Q: What does LAK on r2SCAN geometries give for an O atom (bonded to 1 In and 2 Ga; 3.90 Å from the defect) at interstitial H (charge -1; as a hydroxyl; nearest metals Ga at 2.4 Å, In at 2.5 Å, Zn at 2.6 Å, In at 2.6 Å and Ga at 3.5 Å) in a-InGaZnO₄ (cooling rate 3 K/ps) (remark: such values missed their lab check; a learned potential made the glass; metals trap two of the electrons, and in HSE06 such forms are almost never as stable as charge +1; includes a lasting rearrangement of the glass)?
A: The oxygen-17 quadrupolar coupling C_Q is 4.04 MHz.

Q: What does r2SCAN give for an O atom (bonded to 2 In and 1 Zn; 3.02 Å from the defect) at an O vacancy holding one H (charge -1; as H on metal; the missing O was bonded to 2 In and 1 Zn; nearest metals Ga at 1.1 Å, Zn at 1.8 Å, Zn at 2.0 Å, In at 3.3 Å and Zn at 3.4 Å) in amorphous 3:1:1 indium-gallium-zinc oxide (remark: such values missed their lab check; a learned potential made the glass; it may ionize in a larger cell; metals trap two of the electrons, and in HSE06 such forms are almost never as stable as charge +1; the sign means little, as η is near 1)?
A: The oxygen-17 quadrupolar coupling C_Q is -4.74 MHz and the electric field gradient asymmetry parameter is 0.99.

Task: estimate the HSE06 on r2SCAN geometries result for an O atom (bonded to 1 In, 1 Ga and 2 Zn; 3.60 Å from the defect) at interstitial H (charge +1; as a hydroxyl; nearest metals Zn at 2.5 Å, Zn at 2.5 Å, Zn at 2.6 Å, Zn at 2.7 Å and Ga at 3.2 Å) in amorphous 1:1:4 indium-gallium-zinc oxide (remark: such values missed their lab check; a learned potential made the glass).
Answer: oxygen-17 quadrupolar coupling C_Q 3.57 MHz

Task: estimate the HSE06 on r2SCAN geometries result for an O atom (neighbours Ga at 1.81 Å (which has 4 O), Zn at 1.90 Å (4 O), Zn at 1.91 Å (4 O); 3.33 Å from the defect) at an O vacancy holding one H (charge +1; as H on metal; the missing O was bonded to 3 In and 1 Zn; nearest metals In at 1.9 Å, Zn at 2.0 Å, In at 2.5 Å, In at 3.1 Å and Zn at 3.5 Å) in amorphous 4:2:3 indium-gallium-zinc oxide (remark: such values missed their lab check; a learned potential made the glass).
Answer: oxygen-17 quadrupolar coupling C_Q 4.88 MHz and electric field gradient asymmetry parameter 0.79

Q: What does HSE06 on r2SCAN geometries give for an O atom (bonded to 3 In and 1 Ga; 3.43 Å from the defect) at an O vacancy (charge +2; the missing O was bonded to 1 In and 2 Ga; nearest metals Ga at 2.6 Å, In at 2.7 Å, Ga at 2.8 Å, Zn at 3.3 Å and Ga at 3.3 Å) in amorphous In-Ga-Zn oxide (In:Ga:Zn = 2:1:2) (remark: such values missed their lab check; a learned potential made the glass)?
A: The oxygen-17 quadrupolar coupling C_Q is -4.36 MHz.

Q: What does HSE06 on r2SCAN geometries give for an O atom (bonded to 2 In and 2 Zn at 1.98 to 2.27 Å) in amorphous In-Ga-Zn oxide (In:Ga:Zn = 3:1:2) (defect-free, quenched sample 1) (remark: such values missed their lab check; a learned potential made the glass)?
A: The oxygen-17 quadrupolar coupling C_Q is 3.10 MHz.

Task: estimate the HSE06 on r2SCAN geometries result for an O atom (bonded to 3 In and 1 Ga at 1.82 to 2.48 Å) in a-InGaO (In:Ga = 3:1) (defect-free quenched configuration #4) (remark: such values missed their lab check; a learned potential made the glass).
Answer: oxygen-17 quadrupolar coupling C_Q -3.59 MHz

Q: What does LAK on r2SCAN geometries give for an O atom (bonded to 3 Ga and 1 Zn; 2.67 Å from the defect) at an O vacancy holding one H (charge -1; as H on metal; the missing O was bonded to 1 Ga and 3 Zn; nearest metals Ga at 1.6 Å, Zn at 1.6 Å, Ga at 2.0 Å, Ga at 3.2 Å and Ga at 3.3 Å) in amorphous 1:3:2 indium-gallium-zinc oxide (remark: such values missed their lab check; a learned potential made the glass; it may ionize in a larger cell; metals trap two of the electrons, and in HSE06 such forms are almost never as stable as charge +1)?
A: The oxygen-17 quadrupolar coupling C_Q is -2.18 MHz.

Task: estimate the r2SCAN result for an O atom (bonded to 3 In; 2.04 Å from the defect) at interstitial H (charge +1; as a hydroxyl; nearest metals In at 2.6 Å, In at 2.6 Å, In at 2.6 Å, In at 3.1 Å and In at 3.5 Å) in amorphous In2O3 (remark: such values missed their lab check; a learned potential made the glass).
Answer: oxygen-17 quadrupolar coupling C_Q 4.93 MHz and electric field gradient asymmetry parameter 0.51

Q: What does r2SCAN give for an O atom (bonded to 2 In and 2 Ga; 3.09 Å from the defect) at interstitial H (charge -1; as H on metal; nearest metals In at 1.9 Å, In at 2.0 Å, Ga at 2.6 Å, In at 2.9 Å and Ga at 3.4 Å) in a-InGaO (In:Ga = 1:1) (remark: such values missed their lab check; a learned potential made the glass; usually not the lowest form at this charge; includes a lasting rearrangement of the glass)?
A: The oxygen-17 quadrupolar coupling C_Q is 2.32 MHz and the electric field gradient asymmetry parameter is 0.32.

Q: What does HSE06 on r2SCAN geometries give for an O atom (bonded to 2 In, 1 Ga and 1 Zn; 3.94 Å from the defect) at an O vacancy (charge 0; the missing O was bonded to 1 In, 1 Ga and 2 Zn; nearest metals Zn at 1.6 Å, Zn at 1.7 Å, In at 2.1 Å, Ga at 2.9 Å and Ga at 3.7 Å) in amorphous 1:1:2 indium-gallium-zinc oxide (remark: such values missed their lab check; a learned potential made the glass; includes a lasting rearrangement of the glass)?
A: The oxygen-17 quadrupolar coupling C_Q is 2.37 MHz.

Q: What does HSE06 on r2SCAN geometries give for an O atom (bonded to 3 In; 2.86 Å from the defect) at an O vacancy (charge +2; the missing O was bonded to 2 In and 1 Ga; nearest metals In at 2.2 Å, Ga at 2.3 Å, In at 2.6 Å, In at 3.0 Å and Ga at 3.4 Å) in amorphous 3:2:1 indium-gallium-zinc oxide (remark: such values missed their lab check; a learned potential made the glass)?
A: The oxygen-17 quadrupolar coupling C_Q is 5.62 MHz.

Task: estimate the HSE06 on r2SCAN geometries result for an O atom (bonded to 2 Ga and 1 Zn at 1.80 to 2.11 Å) in a-GaZnO (Ga:Zn = 5:1) (defect-free quenched configuration #2) (remark: such values missed their lab check; a learned potential made the glass).
Answer: oxygen-17 quadrupolar coupling C_Q -4.42 MHz

Q: What does LAK on r2SCAN geometries give for an O atom (bonded to 1 Ga and 3 Zn at 1.85 to 2.26 Å) in a-GaZnO (Ga:Zn = 1:2) (defect-free quenched configuration #2) (remark: such values missed their lab check; a learned potential made the glass)?
A: The oxygen-17 quadrupolar coupling C_Q is 2.18 MHz.

Task: estimate the HSE06 on r2SCAN geometries result for an O atom (bonded to 1 In and 2 Ga; 3.63 Å from the defect) at interstitial H (charge +1; as a hydroxyl; nearest metals Ga at 2.4 Å, In at 2.5 Å, Ga at 2.6 Å, In at 2.7 Å and Ga at 2.8 Å) in a-InGaO (In:Ga = 1:2) (remark: such values missed their lab check; a learned potential made the glass).
Answer: oxygen-17 quadrupolar coupling C_Q 5.60 MHz

Q: What does LAK on r2SCAN geometries give for an O atom (bonded to 2 In and 1 Zn; 2.74 Å from the defect) at an O vacancy holding two H (charge 0; as two H on metals; the missing O was bonded to 4 In; nearest metals In at 2.1 Å, In at 2.1 Å, In at 2.3 Å, In at 2.5 Å and In at 3.5 Å) in amorphous In-Zn oxide (In:Zn = 1:1) (remark: such values missed their lab check; a learned potential made the glass; includes a lasting rearrangement of the glass)?
A: The oxygen-17 quadrupolar coupling C_Q is 4.95 MHz.